Computed values

Q: What does binary-encounter-Bethe (BEB) theory on Hartree-Fock orbitals with an ωB97M-V threshold give for gaseous SiPhF2 (name: difluoro(phenyl)silicon) (remark: this method missed its lab check)?
A: The maximum of the total ionization cross section σ_ion(E) for electron collisions is 16.0 Å².